Calculated properties

PBEsol on r2SCAN+rVV10 geometries predicts that a freestanding anatase (I41/amd) TiO$_{2}$ (001) slab with 6 cation layers (2×2 cell, with 3 HF taken up on each face per 57 Å² cell) (remark: not checked against measurements; these methods wrongly put other TiO2 phases below rutile) has a 0 K formation energy E$_{f}$ relative to bulk rutile (P42/mnm) and HF(g) of -150.4 meV per cation and a bulk energy of the corresponding polymorph with respect to rutile (P42/mnm) of -63.4 meV per cation.